Calculated properties

At the r2SCAN meta-GGA level, tetragonal Ba4HgIn (P4/mmm) shows a reflectivity at 450 nm of 43 %, a reflectivity at 550 nm of 53 %, a reflectivity at 633 nm of 58 % and a reflectivity at 650 nm of 58 %. According to r2SCAN meta-GGA, tetragonal MgPtAu2 (P4/mmm) has a reflectivity at 450 nm of 58 %, a reflectivity at 550 nm of 65 %, a reflectivity at 633 nm of 67 % and a reflectivity at 650 nm of 67 %. According to r2SCAN meta-GGA, orthorhombic MgHf6Zr (Amm2) has a reflectivity at 450 nm of 54 %, a reflectivity at 550 nm of 52 %, a reflectivity at 633 nm of 54 % and a reflectivity at 650 nm of 54 %. According to r2SCAN meta-GGA, tetragonal MgZr2Ge2 (P4/mbm) has a reflectivity at 450 nm of 48 %, a reflectivity at 550 nm of 48 %, a reflectivity at 633 nm of 49 % and a reflectivity at 650 nm of 49 %. At the r2SCAN meta-GGA level, tetragonal Ca2MgPd2Ga5 (P4/mbm) shows a reflectivity at 450 nm of 63 %, a reflectivity at 550 nm of 68 %, a reflectivity at 633 nm of 66 % and a reflectivity at 650 nm of 67 %. According to r2SCAN meta-GGA, cubic Ca2Au6Ge (Fm-3m) has a reflectivity at 450 nm of 72 %, a reflectivity at 550 nm of 65 %, a reflectivity at 633 nm of 61 % and a reflectivity at 650 nm of 61 %. At the r2SCAN meta-GGA level, monoclinic Sc2RhGeSi (C2/m) shows a reflectivity at 450 nm of 46 %, a reflectivity at 550 nm of 46 %, a reflectivity at 633 nm of 47 % and a reflectivity at 650 nm of 46 %. According to r2SCAN meta-GGA, trigonal Ca2MgNiGa6 (P-3m1) has a reflectivity at 450 nm of 54 %, a reflectivity at 550 nm of 52 %, a reflectivity at 633 nm of 53 % and a reflectivity at 650 nm of 55 %. According to r2SCAN meta-GGA, hexagonal Zn (P6_3/mmc) has a reflectivity at 450 nm of 84 %, a reflectivity at 550 nm of 81 %, a reflectivity at 633 nm of 75 % and a reflectivity at 650 nm of 74 %. According to r2SCAN meta-GGA, orthorhombic Y2ScAl2 (Immm) has a reflectivity at 450 nm of 42 %, a reflectivity at 550 nm of 50 %, a reflectivity at 633 nm of 57 % and a reflectivity at 650 nm of 58 %. At the r2SCAN meta-GGA level, Y2Co2IrB6 (Cmmm) shows a reflectivity at 450 nm of 51 %, a reflectivity at 550 nm of 54 %, a reflectivity at 633 nm of 54 % and a reflectivity at 650 nm of 53 %. According to r2SCAN meta-GGA, La (P6/mmm) has a reflectivity at 450 nm of 72 %, a reflectivity at 550 nm of 71 %, a reflectivity at 633 nm of 69 % and a reflectivity at 650 nm of 69 %. At the r2SCAN meta-GGA level, Ca2Mg3Au2 (C2/m) shows a reflectivity at 450 nm of 70 %, a reflectivity at 550 nm of 73 %, a reflectivity at 633 nm of 74 % and a reflectivity at 650 nm of 74 %. According to r2SCAN meta-GGA, hexagonal Fe3Ge2 (P-6m2) has a reflectivity at 450 nm of 48 %, a reflectivity at 550 nm of 54 %, a reflectivity at 633 nm of 57 % and a reflectivity at 650 nm of 56 %. According to r2SCAN meta-GGA, ScNiAl3 (P21/m) has a reflectivity at 450 nm of 53 %, a reflectivity at 550 nm of 51 %, a reflectivity at 633 nm of 55 % and a reflectivity at 650 nm of 56 %. According to r2SCAN meta-GGA, tetragonal MgPtAg2 (P4/mmm) has a reflectivity at 450 nm of 55 %, a reflectivity at 550 nm of 56 %, a reflectivity at 633 nm of 70 % and a reflectivity at 650 nm of 72 %.